Calculated properties

Task: estimate the r2SCAN result for Sr2AuSb [Fm-3m].
Answer: volume 30.7 Å³ per atom

Task: estimate the HSE06 result for tetragonal IrPt5 [P4/mmm].
Answer: volume 15.0 Å³ per atom

Task: estimate the r2SCAN result for tetragonal Hf4RhAg [P4/mmm].
Answer: volume 19.6 Å³ per atom

Q: What does PBEsol give for orthorhombic ordered Mg0.5Hg0.5O [Pmmn]?
A: The volume is 12.2 Å³ per atom.

Q: What does vdW-DF-cx give for tetragonal Sc3In2Al [P4/mmm]?
A: The volume is 20.8 Å³ per atom.

Task: estimate the LDA result for Mo2Cr3Fe [R-3m].
Answer: volume 12.1 Å³ per atom

Q: What does AM05 give for cubic PtPdAl2 [Fm-3m]?
A: The volume is 14.2 Å³ per atom.

Task: estimate the PBEsol result for rhombohedral Hf5Ga2C3 [R-3m] (at a pressure of 4 GPa).
Answer: volume 14.9 Å³ per atom

Q: What does PBEsol give for hexagonal ScZn2 [P-62m]?
A: The volume is 16.6 Å³ per atom.

Q: What does PBEsol give for half-Heusler HfPtGe (ε_[001] = +1.2%, uniaxial)?
A: The volume is 19.0 Å³ per atom.

Q: What does HSE06 give for cubic NaAg3ZrS4 [P-43m]?
A: The volume is 25.8 Å³ per atom.

Task: estimate the PBEsol result for orthorhombic CrFeB2 [Amm2].
Answer: volume 8.0 Å³ per atom

Task: estimate the LDA result for monoclinic KTlS5 [Cm].
Answer: volume 23.9 Å³ per atom

Task: estimate the HSE06 result for rhombohedral ordered In0.6Al0.4As0.6Sb0.4 [R3m].
Answer: volume 28.8 Å³ per atom

Task: estimate the PBEsol result for cubic Lu3ZrO [Pm-3m].
Answer: volume 20.3 Å³ per atom

Task: estimate the r²SCAN+rVV10 result for triclinic ordered KCaI0.5Br2.5 [P1].
Answer: volume 36.5 Å³ per atom

Q: What does r2SCAN give for tetragonal Ir4PdAuZn6 [I4/mmm]?
A: The volume is 13.9 Å³ per atom.

Q: What does r²SCAN+D4 give for rhombohedral ordered In0.25Ga0.75Te0.5Se0.5 [R3m]?
A: The volume is 28.7 Å³ per atom.

Q: What does HSE06 give for orthorhombic MgZr3Ir2NiAl2 [Amm2] (remark: doubtful: it relaxed to a cell whose proportions differ from the given one's by over 8%)?
A: The volume is 17.1 Å³ per atom.

Task: estimate the r2SCAN result for Ta2GaC [R3m].
Answer: volume 14.1 Å³ per atom

Q: What does HSE06 give for tetragonal Cu6TaVTe8 [P-4m2]?
A: The volume is 26.9 Å³ per atom.

Q: What does r²SCAN+rVV10 give for monoclinic Zr2TiTe6 [C2/m]?
A: The volume is 29.8 Å³ per atom.

Task: estimate the r²SCAN+rVV10 result for monoclinic V5Ni [P2/m] (+1% biaxial strain parallel to (001)).
Answer: volume 12.7 Å³ per atom

Q: What does HSE06+D3 give for trigonal TeP2O6F2 [P-3] (+1% biaxial strain parallel to (0001))?
A: The volume is 14.7 Å³ per atom.